First-principles data

TASK gives tetragonal Co₂RuScC (P4/mmm) (-1% equibiaxial strain in (001)) a density of states within about 0.2 eV of the Fermi level of 0.370 states/eV per atom, a spin polarisation near the Fermi level of -26.33 % and a largest spin moment on one atom of 0.757 μB.

r²SCAN+SOC gives tetragonal CuLi₄Si (P4/mmm) (lattice parameters set to Au₄CuSi values) a density of states within about 0.2 eV of the Fermi level of 0.366 states/eV per atom.